First-principles data

Within r²SCAN, CsRbGe$_{2}$F$_{6}$ in Pm, No. 6 (remark: doubtful) is found to have an electron band mass of 3.21 m_e.
Within r²SCAN, Pb$_{2}$HfZrO$_{6}$ in P1, No. 1 is found to have an electron band mass of 0.35 m_e.
KLiCdS$_{2}$ in P3m1, No. 156 was studied in PBEsol+D3(BJ), where its electron band mass equals 0.21 m_e.
Sr$_{2}$CaMgZn$_{2}$N$_{4}$ in Amm2, No. 38 was studied in GLLB-SC, where its electron band mass equals 0.34 m_e.
Within DFT-LDA, potassium oxide in P4$_{2}$/mnm, No. 136 is found to have an electron band mass of 0.35 m_e.
Within r²SCAN, BeNa$_{2}$SiSe$_{4}$ in I$\bar{4}$, No. 82 is found to have an electron band mass of 0.27 m_e.
HgZnS2 in Cm was studied in GGA-PBEsol, where its electron band mass equals 0.07 m_e.
LiHfRhPb in F$\bar{4}$3m, No. 216 was studied in GGA-PBEsol (remark: doubtful), where its electron band mass equals 2.33 m_e.
ordered GaTe$_{0.5}$S$_{0.5}$ in P6$_{3}$mc, No. 186 was studied in r2SCAN+D4, where its electron band mass equals 0.21 m_e.
K$_{2}$CdSiTe$_{4}$ in I$\bar{4}$2m, No. 121 was studied in r2SCAN+D4, where its electron band mass equals 0.37 m_e.
AsTeCl in P6$_{3}$mc, No. 186 was studied in PBEsol+D3(BJ), where its electron band mass equals 0.18 m_e.
Al$_{2}$SiS in I$\bar{4}$2d, No. 122 was studied in DFT-LDA, where its electron band mass equals 0.34 m_e.